MACE-MPA-0 (machine-learned potential) run on BiInSe3, neutral In-site vacancy (V(In)) in a sheet, relative to the pure elements, supercell of 35 atoms finished: defect formation energy = 3.09 eV
MACE-MPA-0 (machine-learned potential) run on Ti2Mo2CN [I-4m2], neutral Mo interstitial, 30-atom cell, from the pure elements finished: defect formation energy = 2.62 eV
MS2 run on Ti3TaAl8 [Imm2], neutral Al-site vacancy (V(Al)) (site 4 of 8), relative to the pure elements, supercell of 24 atoms (remark: doubtful: it includes the strain energy of another functional's geometry) finished: defect formation energy = 2.35 eV
SevenNet-l3i5+D3(BJ) (machine-learned potential) run on w-BN [P63mc], neutral B vacancy, under +2.4% of biaxial strain in the (0001) plane, 48-atom cell, B-rich finished: defect formation energy = 8.00 eV
PBE run on InGa3Al2N6 [P3m1], neutral antisite Al on the Ga sublattice (Al(Ga)) (site 1 of 3), relative to the pure elements, supercell of 36 atoms finished: defect formation energy = -1.83 eV
r²SCAN+rVV10 run on WMoSe3Te [P3m1], neutral antisite Se on the W sublattice (Se(W)), relative to the pure elements, supercell of 24 atoms (remark: doubtful: it includes the strain energy of another functional's geometry) finished: defect formation energy = 4.00 eV
PBEsol run on B2 MgTl [Pm-3m], neutral C interstitial, 32-atom cell, Tl-rich finished: defect formation energy = 2.77 eV
PBE+D3(BJ) run on MgZn7O8 [Pm], neutral O-site vacancy (V(O)) (site 2 of 8), relative to the pure elements, supercell of 32 atoms (remark: doubtful: it includes the strain energy of another functional's geometry) finished: defect formation energy = 4.28 eV
LDA run on sinoite (Si2N2O), neutral O-site vacancy (V(O)), relative to the pure elements, supercell of 40 atoms (remark: doubtful: it includes the strain energy of another functional's geometry) finished: defect formation energy = 6.03 eV
r²SCAN+D3(BJ)-ATM run on SnZrS2Se2 [P3m1], neutral antisite Sn on the Se sublattice (Sn(Se)) (next to 3 Sn), relative to the pure elements, supercell of 24 atoms finished: defect formation energy = 2.00 eV
PBE run on In2PAs [P-4m2], neutral P-on-In antisite, 32-atom cell, from the pure elements finished: defect formation energy = 2.01 eV
rev-vdW-DF2 run on In3AlN4 [Pm], neutral antisite Al on the In sublattice (Al(In)) (site 2 of 3), relative to the pure elements, supercell of 32 atoms finished: defect formation energy = -3.28 eV
PBEsol run on In3GaAl2Sb6 [Cm], neutral Sb-site vacancy (V(Sb)) (site 2 of 6), relative to the pure elements, supercell of 36 atoms (remark: doubtful) finished: defect formation energy = 2.45 eV
r²SCAN+D3(BJ) run on TiMoS2Se2 [P-6m2], neutral Se vacancy, 24-atom cell, from the pure elements finished: defect formation energy = 3.25 eV
PW91 run on Sb2Te3, neutral antisite Sb on the Te sublattice (Sb(Te)) (3-fold site) in a sheet, biaxially strained in plane by -2%, supercell of 45 atoms, antimony-rich (remark: doubtful: it includes the strain energy of another functional's geometry) finished: defect formation energy = 0.66 eV
MACE-MPA-0 (machine-learned potential) run on TaWS4 [P-3m1], neutral S-on-W antisite, 36-atom cell, from the pure elements (remark: doubtful: it includes the strain energy of another functional's geometry) finished: defect formation energy = 5.33 eV
r2SCAN run on Hf2Au [I4/mmm], neutral Hf vacancy, under -0.75% of biaxial strain in the (001) plane, 27-atom cell, Hf-rich finished: defect formation energy = 3.48 eV
PBE+D3(BJ) run on MgSn2O3 [P21/m], neutral antisite Mg on the Sn sublattice (Mg(Sn)) (site 1 of 2), relative to the pure elements, supercell of 24 atoms finished: defect formation energy = -1.93 eV
BLYP run on HfZrGe2O8 [I-4], neutral Ge vacancy (site 1 of 2), 24-atom cell, from the pure elements (remark: doubtful: it includes the strain energy of another functional's geometry) finished: defect formation energy = 9.99 eV
PET-OMat-S (machine-learned potential) run on C49 HfSi2 [Cmcm], neutral Si-site vacancy (V(Si)) (next to 6 Hf and 2 Si), 30-atom simulation cell, Hf-rich chemical potentials finished: defect formation energy = 0.02 eV
r2SCAN run on ScCu2GaO4 [P-3m1], neutral antisite Sc on the Cu sublattice (Sc(Cu)), relative to the pure elements, supercell of 32 atoms finished: defect formation energy = -1.20 eV
PET-OMat-S (machine-learned potential) run on InGaN2 [P3m1], neutral Ga vacancy (site 2 of 2), 32-atom cell, from the pure elements finished: defect formation energy = 6.16 eV
PET-MAD-S 1.6 (machine-learned potential) run on Zr2SeTe3 [P3m1], neutral Te vacancy (site 3 of 3), 24-atom cell, from the pure elements (remark: doubtful: it includes the strain energy of another functional's geometry) finished: defect formation energy = 2.59 eV
PBEsol run on Pt4GeSi [C2/m], neutral antisite Pt on the Ge sublattice (Pt(Ge)), relative to the pure elements, supercell of 24 atoms finished: defect formation energy = 2.54 eV